[RPBE//rev-vdW-DF2] Co(0001) with adsorbed CHOH (remark: the same calculation in rev-vdW-DF2 missed its lab check; some starts fell apart, so it may be short-lived): formation energy E_f with respect to gaseous CH4, H2O and H2 = 2.29 eV
[rev-vdW-DF2] hydrogen adatom on CH-precovered ruthenium (0001) (13.8 × 10¹⁴ CH per cm²), 1.02 nm² cell (remark: this method missed its lab check on clean surfaces): formation energy w.r.t. H2 gas = -0.14 eV, E_ads − E_ads(clean surface), positive if weaker = 0.48 eV
[DD-PBE0] N on O's site in amorphous In-Ga oxide (In:Ga = 2:1), at an O site originally bonded to Ga at 1.92 Å, Ga at 1.94 Å, In at 2.06 Å, Fermi level at the conduction band minimum, against ½N2 and ½O2 (remark: a learned potential made the glass; not checked against measurements, and a related check on crystals missed; one site in one model): energy required to form the defect in charge state +1 = 4.39 eV, energy required to form the defect in charge state -1 = 3.68 eV
[DD-PBE0] amorphous indium zinc oxide (In:Zn = 1:3 in atomic ratio) with interstitial oxygen, at a site where it rests at charge 0 as a peroxide ion, with O bonded to Zn at 1.94 Å, In at 2.17 Å, and O bonded to Zn at 1.98 Å, In at 2.24 Å, In at 2.63 Å, Fermi level at the conduction band minimum, against ½O2 (remark: a learned potential made the glass; not checked against measurements, and a related check on crystals missed; one site in one model): energy required to form the defect in charge state 0 = 0.94 eV
[optB88-vdW//rev-vdW-DF2] atomic H adsorbed on Si-terminated CoSi2(111) precovered with 2.0 Co(Cp) per nm², 1.49 nm² cell (remark: the same calculation in rev-vdW-DF2 missed its lab check on clean surfaces): formation energy w.r.t. H2 gas = -0.19 eV
[RPBE//rev-vdW-DF2] Rh(CH3C(O)CHC(CH2)O)(CO)2 adsorbed on Si-terminated MnP-type RhSi(011) (axes b < a < c) (remark: the same calculation in rev-vdW-DF2 missed its lab check): formation energy w.r.t. Rh(s) + CH4(g) + H2O(g) + H2(g) = 9.53 eV
[hybrid DFT (HSE06)] O-site N dopant in a-In2O3, mean over sites, Fermi level at the conduction band minimum, against ½N2 and ½O2 (remark: a learned potential made the glass; not checked against measurements, and a related check on crystals missed; a single hole may be bound too weakly): energy required to form the defect in charge state 0 = 4.72 eV
[DD-PBE0] peroxide O-O dimer (self-trapped holes, defect charge +2) in amorphous Ga-Zn-O (5:1 Ga:Zn), on atoms within a few Å of an O site at the top of the valence band, originally bonded to Ga at 1.88 Å, Ga at 1.91 Å, Zn at 1.92 Å, Fermi level at the conduction band minimum, against the perfect film (remark: a learned potential made the glass; not checked against measurements, and a related check on crystals missed; one site in one model): energy required to form the defect in charge state +2 = 6.33 eV
[HISS] oxygen vacancy near the a-ZrO2/a-Al2O3 interface, 1.7 Å into the amorphous ZrO2 from interface 2, at a site bonded to 1 Al + 2 Zr, Fermi level at the VBM of amorphous ZrO2, against O2 molecules (remark: one site in one model; includes a wider rearrangement of the stack; the carrier is trapped on other atoms nearby; not converged with the cell's size; not checked against measurements): formation energy of the +1 charge state = 1.53 eV
[HISS] O-site Cl dopant in a-InGaZnO4, at an O site originally bonded to Ga at 1.89 Å, Ga at 1.89 Å, In at 2.20 Å, Fermi level at the conduction band minimum, against ½Cl2 and ½O2 (remark: a learned potential made the glass; not checked against measurements; one site in one model): energy required to form the defect in charge state +1 = 2.67 eV, energy required to form the defect in charge state -1 = 3.64 eV
[optB88-vdW//rev-vdW-DF2] Cu(111) with adsorbed Zn(C2H5) (remark: the same calculation in rev-vdW-DF2 missed its lab check): E_form (ref. Zn(s), CH4(g), H2(g)) = 0.98 eV
[HISS] F interstitial in amorphous In-Ga-Zn-O (In:Ga:Zn = 2:3:1), at a site where it rests at charge -1 as a fluoride ion, with F bonded to Ga at 1.91 Å, Zn at 2.02 Å, Zn at 2.05 Å, Fermi level at the conduction band minimum, against ½F2 (remark: a learned potential made the glass; not checked against measurements; one site in one model): energy required to form the defect in charge state -1 = -3.95 eV
[HISS] oxygen interstitial near the heterointerface of an amorphous Al2O3 film on amorphous InGaZnO4, 0.5 Å into the amorphous InGaZnO4 from interface 1, bonded to 1 O at charge +2, bonded to 2 Ga + 1 Zn at charge -2, Fermi level at the VBM of amorphous InGaZnO4, against O2 molecules (remark: one site in one model; includes a wider rearrangement of the stack; the defect moves or rebonds away from this site; not checked against measurements): formation energy of the -1 charge state = 3.72 eV
[r2SCAN+rVV10//rev-vdW-DF2] Mo(110) with adsorbed CCCCC (remark: the same calculation in rev-vdW-DF2 missed its lab check): formation energy with CH4(g) and H2(g) as reference states = 6.28 eV
[RPBE//rev-vdW-DF2] Pt(MeCp) adsorbed on Si-terminated PtSi(011) (axes b < a < c) (remark: the same calculation in rev-vdW-DF2 missed its lab check): E_form (ref. Pt(s), CH4(g), H2(g)) = 6.87 eV
[HISS] hydrogen interstitial near the heterointerface of an amorphous HfO2 film on amorphous In3GaZn2O8, 0.1 Å into the amorphous HfO2 from interface 2, bonded to 1 O at charge +1, bonded to 1 Hf + 1 In at charge -1, Fermi level at the VBM of amorphous In3GaZn2O8, against H2 molecules (remark: one site in one model; not checked against measurements): formation energy of the +1 charge state = -3.37 eV, formation energy of the 0 charge state = 2.60 eV
[r2SCAN+rVV10//rev-vdW-DF2] N(CH3)2 adsorbed on the ScSi (010) face terminated by scandium and silicon (c axis shortest, b axis longest) (remark: the same calculation in rev-vdW-DF2 missed its lab check): formation energy E_f with respect to gaseous CH4, NH3 and H2 = 0.93 eV
[HSE06 (relaxed in HSE06)] amorphous gallium zinc oxide (Ga:Zn = 2:1 in atomic ratio) with interstitial chlorine, at a site where it rests at charge -1 as a chloride ion, with Cl bonded to Ga at 2.26 Å, Zn at 2.55 Å, Fermi level at the conduction band minimum, against ½Cl2 (remark: a learned potential made the glass; not checked against measurements; one site in one model; includes a lasting rearrangement of the glass): energy required to form the defect in charge state -1 = -0.36 eV
[HISS] Cl on O's site in amorphous In-Ga-Zn oxide (In:Ga:Zn = 1:3:2), at an O site originally bonded to Ga at 1.84 Å, Ga at 1.85 Å, Zn at 1.99 Å, Fermi level at the conduction band minimum, against ½Cl2 and ½O2 (remark: a learned potential made the glass; not checked against measurements; one site in one model): energy required to form the defect in charge state +1 = 3.10 eV
[r2SCAN+rVV10//rev-vdW-DF2] NH2NH on Rh(111) with 7.9 preadsorbed NH per nm², 1.01 nm² cell (remark: the same calculation in rev-vdW-DF2 missed its lab check on clean surfaces; the slab's lower magnetic state isn't used): formation energy with NH3(g) and H2(g) as reference states = 2.14 eV, E_ads − E_ads(clean surface), positive if weaker = 1.71 eV
[HISS] an O vacancy near the interface of amorphous HfO2 on amorphous In2O3, 0.3 Å into the amorphous In2O3 from interface 2, at a site bonded to 2 Hf + 2 In, Fermi level at the VBM of amorphous In2O3, against O2 molecules (remark: one site in one model; not checked against measurements): formation energy of the 0 charge state = 4.71 eV
[RPBE//rev-vdW-DF2] CH2C(CH2)NC(CH2)N adsorbed on Ni-terminated δ-Ni2Si(100) (axes b < a < c) (remark: the same calculation in rev-vdW-DF2 missed its lab check): formation energy E_f with respect to gaseous CH4, NH3 and H2 = 8.65 eV
[hybrid DFT (HSE06)] a Si vacancy near the interface of pseudomorphic Si0.75Ge0.25 on Si(001), 2.1 Å into the Si0.75Ge0.25 from interface 1, at a site bonded to 4 Si, Fermi level at the VBM of Si0.75Ge0.25, against Si (remark: one site in one model; not checked against measurements): formation energy of the -1 charge state = 4.50 eV, formation energy of the -2 charge state = 5.13 eV
[r2SCAN+rVV10//rev-vdW-DF2] cyclic CCHCHCHCH adsorbed on the Ir(211) surface (remark: the same calculation in rev-vdW-DF2 missed its lab check): formation energy with CH4(g) and H2(g) as reference states = 4.36 eV